Relaxed structures from a DFT study of an adatom of Ag on free-standing monolayer InSe

They can include metastable forms and reference structures, such as a clean host or a free molecule. Learned potentials proposed many of the starting structures, and made any amorphous part.

A slab (AgIn72Se72, net moment 1 μB), relaxed in rev-vdW-DF2:
145
Lattice="24.2958 0 0 -12.1479 21.0408 0 0 0 21" pbc="T T F"
Se 8.101 2.34 7.127
Se 12.147 2.338 7.127
Se 16.194 2.34 7.127
Se 0 2.375 7.081
Se 4.055 2.354 7.119
Se 20.24 2.354 7.119
Se 6.075 5.847 7.125
Se 10.123 5.845 7.127
Se 14.172 5.845 7.126
Se 18.22 5.847 7.125
Se -2.027 5.856 7.12
Se 2.026 5.856 7.12
Se 8.097 9.349 7.124
Se 12.147 9.348 7.126
Se 16.198 9.349 7.124
Se -4.049 9.352 7.124
Se 0 9.356 7.12
Se 4.048 9.352 7.124
Se 10.112 12.845 7.118
Se 14.183 12.845 7.118
Se -6.066 12.851 7.119
Se -2.021 12.856 7.12
Se 2.02 12.856 7.12
Se 6.065 12.851 7.118
Se -8.067 16.347 7.08
Se 8.067 16.347 7.08
Se 12.148 16.343 7.066
Se -4.039 16.362 7.119
Se -0.001 16.364 7.124
Se 4.038 16.362 7.118
Se -10.104 19.884 7.068
Se -6.058 19.87 7.119
Se -2.022 19.872 7.125
Se 2.021 19.872 7.125
Se 6.057 19.87 7.118
Se 10.103 19.884 7.067
In -0.001 0.017 8.304
In -10.11 17.526 8.303
In 10.109 17.526 8.303
In 4.06 0.007 8.386
In 8.109 0.004 8.416
In 12.147 0.002 8.417
In 16.186 0.004 8.416
In 20.235 0.007 8.384
In -2.027 3.519 8.398
In 2.026 3.519 8.399
In 6.082 3.514 8.416
In 10.126 3.509 8.417
In 14.169 3.509 8.417
In 18.213 3.515 8.416
In -4.053 7.018 8.414
In -0.001 7.022 8.41
In 4.052 7.018 8.415
In 8.099 7.013 8.417
In 12.147 7.01 8.417
In 16.195 7.013 8.417
In -6.073 10.516 8.414
In -2.024 10.521 8.413
In 2.023 10.522 8.413
In 6.072 10.516 8.414
In 10.121 10.509 8.416
In 14.174 10.509 8.416
In -8.089 14.02 8.398
In -4.043 14.023 8.409
In 0 14.026 8.412
In 4.042 14.024 8.408
In 8.088 14.02 8.397
In 12.147 14.015 8.384
In -6.063 17.529 8.398
In -2.02 17.535 8.415
In 2.02 17.535 8.414
In 6.062 17.53 8.397
In -0.001 0.048 11.106
In -10.083 17.509 11.105
In 10.082 17.51 11.105
In 4.112 0.037 11.213
In 8.119 0.004 11.225
In 12.147 0.001 11.226
In 16.176 0.004 11.224
In 20.182 0.037 11.211
In -2.03 3.517 11.207
In 2.029 3.517 11.207
In 6.087 3.523 11.225
In 10.127 3.51 11.225
In 14.168 3.51 11.225
In 18.208 3.523 11.224
In -4.052 7.017 11.222
In 0 7.019 11.217
In 4.051 7.017 11.223
In 8.099 7.014 11.226
In 12.147 7.009 11.225
In 16.196 7.014 11.225
In -6.073 10.518 11.222
In -2.024 10.522 11.221
In 2.023 10.522 11.22
In 6.072 10.518 11.222
In 10.116 10.501 11.224
In 14.179 10.501 11.224
In -8.093 14.018 11.206
In -4.045 14.025 11.217
In 0 14.026 11.22
In 4.044 14.025 11.216
In 8.092 14.018 11.206
In 12.148 13.954 11.21
In -6.064 17.533 11.207
In -2.022 17.534 11.222
In 2.021 17.534 11.222
In 6.063 17.534 11.206
Se 12.147 16.408 12.435
Se -10.162 19.849 12.435
Se 10.16 19.85 12.435
Se -0.001 2.322 12.484
Se 8.1 2.339 12.515
Se 12.147 2.338 12.517
Se 16.194 2.339 12.515
Se 4.052 2.356 12.512
Se 20.243 2.356 12.512
Se -2.023 5.843 12.507
Se 2.022 5.843 12.507
Se 10.123 5.845 12.516
Se 14.172 5.845 12.516
Se 6.073 5.852 12.52
Se 18.222 5.852 12.519
Se 8.091 9.349 12.519
Se 12.147 9.349 12.515
Se 16.204 9.349 12.519
Se -4.047 9.353 12.512
Se 0 9.353 12.512
Se 4.047 9.353 12.513
Se 10.109 12.848 12.511
Se 14.186 12.847 12.511
Se -6.075 12.861 12.506
Se -2.024 12.859 12.511
Se 2.024 12.859 12.511
Se 6.075 12.862 12.505
Se -8.113 16.373 12.483
Se -4.053 16.365 12.506
Se 0 16.363 12.513
Se 4.052 16.365 12.506
Se 8.112 16.373 12.481
Se -6.058 19.866 12.512
Se -2.019 19.868 12.52
Se 2.018 19.867 12.519
Se 6.057 19.866 12.511
Ag 12.147 18.704 13.934

A slab (AgIn72Se72, charge -1), relaxed in rev-vdW-DF2:
145
Lattice="24.2958 0 0 -12.1479 21.0408 0 0 0 21" pbc="T T F"
Se -0.012 2.639 7.495
Se 4.009 2.34 7.833
Se 8.075 2.337 7.806
Se 12.136 2.339 7.806
Se 16.196 2.337 7.806
Se 20.263 2.341 7.832
Se 6.069 5.845 7.785
Se 10.114 5.841 7.799
Se 14.158 5.841 7.798
Se 18.204 5.845 7.784
Se -2.059 5.909 7.802
Se 2.036 5.908 7.802
Se -4.071 9.389 7.775
Se -0.011 9.394 7.778
Se 4.047 9.389 7.775
Se 8.09 9.352 7.803
Se 12.136 9.352 7.81
Se 16.183 9.352 7.802
Se -6.092 12.871 7.813
Se -2.039 12.881 7.801
Se 2.016 12.881 7.801
Se 6.069 12.871 7.813
Se 10.111 12.862 7.832
Se 14.162 12.862 7.832
Se -8.095 16.354 7.793
Se -4.065 16.378 7.823
Se -0.012 16.379 7.805
Se 4.04 16.377 7.823
Se 8.071 16.353 7.794
Se -10.155 19.871 7.831
Se -6.091 19.87 7.835
Se -2.038 19.878 7.804
Se 2.014 19.878 7.804
Se 6.066 19.869 7.833
Se 10.127 19.87 7.825
Se 12.135 16.37 7.91
In 8.08 -0.001 9.102
In 12.136 -0.001 9.093
In 16.192 -0.001 9.101
In -0.017 0.429 9.07
In -1.974 3.544 9.059
In 1.95 3.543 9.06
In 6.04 3.509 9.091
In 10.102 3.502 9.089
In 14.169 3.502 9.089
In 18.231 3.509 9.091
In 8.084 7.008 9.084
In 12.136 7.01 9.09
In 16.189 7.008 9.084
In -0.011 7.057 9.075
In 4.064 7.055 9.073
In 20.208 7.055 9.073
In -2.041 10.536 9.078
In 2.018 10.536 9.079
In 6.066 10.531 9.087
In 10.109 10.519 9.101
In 14.163 10.52 9.101
In 18.207 10.532 9.086
In -4.066 14.038 9.099
In -0.012 14.042 9.091
In 4.042 14.038 9.099
In 12.136 14.017 9.141
In -8.11 14.052 9.11
In 8.086 14.051 9.111
In -6.109 17.527 9.114
In -2.037 17.545 9.098
In 2.012 17.545 9.098
In 6.084 17.528 9.113
In 10.087 17.565 9.149
In -8.157 21.021 9.107
In 8.133 21.021 9.105
In -10.113 17.565 9.151
In 12.137 19.526 11.121
In -1.958 3.483 11.89
In 1.935 3.483 11.891
In 6.034 3.498 11.895
In 10.101 3.498 11.896
In 14.171 3.498 11.896
In 18.239 3.497 11.895
In -0.012 7.033 11.877
In 4.058 7.042 11.869
In 8.08 6.996 11.891
In 12.137 7.001 11.895
In 16.193 6.996 11.89
In 20.215 7.042 11.869
In -2.038 10.524 11.887
In 2.015 10.524 11.887
In 6.056 10.509 11.89
In 10.104 10.499 11.906
In 14.169 10.499 11.906
In 18.217 10.509 11.889
In -8.084 14 11.921
In -4.057 14.026 11.905
In -0.012 14.034 11.897
In 4.033 14.026 11.905
In 8.061 13.999 11.921
In 12.137 13.968 11.94
In -6.084 17.52 11.928
In -2.03 17.541 11.903
In 2.005 17.54 11.903
In 6.059 17.52 11.928
In -8.15 21.01 11.915
In -4.063 21.034 11.905
In -0.012 21.037 11.899
In 4.038 21.034 11.904
In 8.127 21.01 11.913
In -10.03 17.39 11.978
In 10.004 17.389 11.978
Se -2.066 5.888 13.121
Se 2.043 5.888 13.12
Se 4 2.339 13.161
Se 8.074 2.339 13.185
Se 12.136 2.339 13.181
Se 16.198 2.339 13.184
Se 20.273 2.337 13.16
Se 6.056 5.842 13.18
Se 10.11 5.837 13.183
Se 14.163 5.837 13.183
Se 18.217 5.842 13.18
Se 8.075 9.33 13.184
Se 12.137 9.334 13.191
Se 16.198 9.33 13.184
Se -4.059 9.363 13.186
Se -0.012 9.37 13.176
Se 4.036 9.364 13.187
Se -6.06 12.826 13.199
Se 6.037 12.826 13.199
Se 10.087 12.819 13.213
Se 14.186 12.819 13.213
Se -2.029 12.858 13.185
Se 2.006 12.858 13.185
Se 12.136 16.293 13.219
Se -4.037 16.359 13.197
Se -0.012 16.366 13.195
Se 4.013 16.359 13.197
Se -6.071 19.869 13.193
Se -2.029 19.875 13.197
Se 2.006 19.875 13.197
Se 6.047 19.869 13.191
Ag -0.009 0.266 13.305
Se -8.003 16.269 13.31
Se 7.977 16.268 13.31
Se -10.007 19.745 13.311
Se 9.984 19.744 13.308
Se -0.012 2.771 13.505
